DFT results

| compound | case | theory | remark | absolute IR intensity A per cell (E-field perpendicular to the surface) [km/mol] |
|---|---|---|---|---|
| amorphous SiO₂ surface with 4.1 OH groups per nm² | band of the Si-O stretch of O bonded to C and Si (mixed with the symmetric Si-O stretch of O bonded to two Si; O-C stretch of CH3 bonded to O; 2 modes per cell) at the reacting site after the step O-H* + Si(nPr)(OMe)3 → O-Si(OMe)3* + C3H8, cell area 1.5 nm² | DFT-PBEsol | not checked against measurements; one small patch, and a learned potential made the glass; the product may have lower forms | 1.9 |